Simulation summary

am-InGaZnO4, Ga atom (with a share of the trapped electrons; neighbours O at 1.94, 2.00, 2.01 and 2.25 Å; nearest metal Ga at 3.10 Å; 1.8 Å from the defect) at an O vacancy (charge 0; the missing O was bonded to 1 In, 1 Ga and 1 Zn; nearest metals Ga at 1.8 Å, In at 2.1 Å, Zn at 2.4 Å, Ga at 2.8 Å and Ga at 3.2 Å) by LAK on r2SCAN geometries (remark: such values missed their lab check; a learned potential made the glass; it may ionize in a larger cell) => ⁷¹Ga C_Q -16.7 MHz, quadrupolar asymmetry parameter η_Q 0.28